| crystal | space group | system | theory | result |
|---|---|---|---|---|
| Ga6InAs3Sb4 | Imm2, No. 44 | v(Sb)^{0} (site 1 of 4), 28-site supercell | PBEsol | calculated HOMO-LUMO energy gap ΔEHL 0.000 eV |
| NbPdSi | Pnma | (110) surface, 6.5 Å film | r²SCAN+rVV10 | work function 4.25 eV |
| ordered Ga0.4Al0.6As0.6Sb0.4 (100) surface | Imm2, No. 44 | slab thickness = 8.3 Å | r2SCAN | calculated smallest valence-to-conduction band gap at the same k-point 1.123 eV |
| iron trigallide (FeGa3) | P42/mnm, No. 136 | Zr(Fe), 1 in every 8 substituted | HISS | calculated largest Eg near the Fermi energy 0.638 eV; calculated HOMO-LUMO energy gap ΔEHL 0.638 eV |